With rev-vdW-DF2 (on a learned potential's structures, which DFT didn't relax again where its forces were small, with any size correction from that potential's own relaxations), we obtain for Li3O(OH) (Ima2) (ion: Li, by: vacancy, directions: 3) a migration barrier for Li by vacancies in all three directions of 0.57 eV.
Calculations on Li$_3$CuO$_2$ (Ibam) (ion: Li, by: vacancy, directions: 3) with rev-vdW-DF2 (on a learned potential's structures, which DFT didn't relax again where its forces were small, with any size correction from that potential's own relaxations) yield a migration barrier for Li by vacancies in all three directions of 0.44 eV.